Computed values

InHfNbO6 (P-31c)
functional: r2SCAN
field gradient Vzz (O): 4.75 ×10²¹ V/m²
field gradient's asymmetry (O): 0.32
quadrupole coupling size (O): 2.94 MHz
highest NQR line (O): 0.866 MHz

C2 Rh1 Sr1 (Amm2, #38)
functional: r2SCAN
elastic constant (C11): 134 GPa
elastic constant (C12): 36.1 GPa
elastic constant (C13): 55.7 GPa
elastic constant (C22): 308 GPa
elastic constant (C23): 125 GPa
elastic constant (C33): 232 GPa

Ag3 La1 S3 (R-3, #148)
functional: r2SCAN with spin–orbit coupling
valence spin splitting: 0.00 meV
valence spin splitting coefficient α: 0.00 eV Å
conduction spin splitting: 0.00 meV
conduction spin splitting coefficient α: 0.00 eV Å

Cs1 Pd1 S1 (C2/m, #12)
functional: r2SCAN+rVV10
nearest neighbours (Pd–S): 2.31 Å
nearest neighbours (Cs–Pd): 3.41 Å

CaLaPd4In2 (P-6m2)
functional: r2SCAN
electrons per atom (filled shells, La 5d): 2.0
band centre from the Fermi level (filled shells, La 5d): -2.46 eV
electrons per atom (filled shells, La 4f): 0.2
band centre from the Fermi level (filled shells, La 4f): -2.38 eV
electrons per atom (filled shells, Pd 4d): 9.4
band centre from the Fermi level (filled shells, Pd 4d): -3.02 eV

Cu2 Ga1 Zn2 (C2/m, #12)
functional: r2SCAN
electrons per atom (filled shells, Cu 3d): 9.8
band centre from the Fermi level (filled shells, Cu 3d): -3.71 eV
electrons per atom (filled shells, Zn 3d): 10
band centre from the Fermi level (filled shells, Zn 3d): -8.13 eV
electrons per atom (filled shells, Ga 4s): 1.5
band centre from the Fermi level (filled shells, Ga 4s): -7.26 eV

Ag2 Cl9 Cs3 Pu1 (P-3m1, #164)
functional: r2SCAN+U
resistivity times mean free path along worst axis: 238 ×10⁻¹⁶ Ω m²
spin polarisation of current: 99 %

CaBi3Se6 (P21/m)
functional: r2SCAN+rVV10
field gradient Vzz (Ca): 0.54 ×10²¹ V/m²
field gradient's asymmetry (Ca): 0.80
quadrupole coupling size (Ca): 0.533 MHz
highest NQR line (Ca): 0.107 MHz